Computed values

compound; space group; functional; 11 component of the elastic stiffness tensor in Voigt notation [GPa]; 12 component of the elastic stiffness tensor in Voigt notation [GPa]; 13 component of the elastic stiffness tensor in Voigt notation [GPa]; 22 component of the elastic stiffness tensor in Voigt notation [GPa]; 23 component of the elastic stiffness tensor in Voigt notation [GPa]; 33 component of the elastic stiffness tensor in Voigt notation [GPa]
In2GeTe6; C2/c; r2SCAN+rVV10; 60.4; 18.9; 13.8; 26.7; 9.1; 16.3
triclinic RbTeS3; P-1; r2SCAN+rVV10; 34.3; 6.0; 10.9; 16.2; 11.2; 47.1
La3NiPt; P21/m; DFT-r2SCAN; 63.6; 37.3; 33.3; 80.6; 40.1; 44.6
monoclinic CrAs4; C2/c; DFT-r2SCAN; 134; 34.3; 14.2; 133; 11.0; 132